Simulation summary

According to RPA@r²SCAN, α′-InAg$_3$ has a ΔH$_f$ of -0.06 eV atom⁻¹.
According to MACE-MPA-0 (machine-learned potential), Ba$_2$AgCuSb$_2$ (barium silver copper antimonide) [P$\bar{6}$m2] has a ΔH$_f$ of -0.73 eV atom⁻¹.